With r2SCAN meta-GGA, we obtain for GaCuCl4 (P-42c, no. 112) a shear modulus of 7.4 GPa, a Young's modulus of 19.0 GPa, a Poisson ratio of 0.28, a density of 3.05 g/cm³, a hydrostatic bulk modulus of 12.8 GPa and a universal anisotropy index of 1.5.

Calculations on BiLi2RbCl6 (R-3, no. 148) with r2SCAN+rVV10 yield a shear modulus of 8.4 GPa, a Young's modulus of 21.5 GPa, a Poisson ratio of 0.29, a density of 2.96 g/cm³, a hydrostatic bulk modulus of 16.4 GPa and a universal anisotropy index of 1.0.

Calculations on Ni2LaSi3 (I4/mmm, no. 139) with r2SCAN meta-GGA yield a shear modulus of 68.8 GPa, a Young's modulus of 174 GPa, a Poisson ratio of 0.26, a density of 5.77 g/cm³, a hydrostatic bulk modulus of 122 GPa and a universal anisotropy index of 0.38.

With r2SCAN+rVV10, we obtain for CdCs3Br5 (I4/mcm, no. 140) a shear modulus of 7.7 GPa, a Young's modulus of 19.3 GPa, a Poisson ratio of 0.26, a density of 4.31 g/cm³, a hydrostatic bulk modulus of 13.5 GPa and a universal anisotropy index of 0.74.